First-principles data

moly disilicide in I4/mmm, freestanding nanowire (growth direction [001], diameter 1.28 nm), Mo<sub>25</sub>Si<sub>50</sub> per period, 75 atoms in total by DFT-r2SCAN (remark: this method missed its lab check on elements' work functions; magnetic here, unlike the bulk, perhaps spuriously) -> workfunction ϕ 4.28 eV
O/Cu(111) with 27.3 O atoms nm⁻² adsorbed on the originally clean surface, 0.66 nm² surface cell by RPBE//r2SCAN+rVV10 (remark: a rebuilt layer, which a real surface needn't reach; r2SCAN+rVV10 missed its lab check on level shifts) -> electronic work function 5.20 eV, change in work function from the unmodified surface 0.54 eV